formula; space group; theory; result
triclinic Al2BaGeS6; P1; r²SCAN; "RI for light linearly polarised in the direction θ = 42° (from z), φ = −124° (from x) 2.170; RI for light linearly polarised in the direction θ = 73° (from z), φ = 125° (from x) 2.201; RI for light linearly polarised in the direction θ = 54° (from z), φ = 22° (from x) 2.241"
Ba2InSbS5; Cmc21; r²SCAN; "refractive index na (E ∥ a) 2.734; index of refraction for b-polarized light 2.439; index of refraction for c-polarized light 2.438"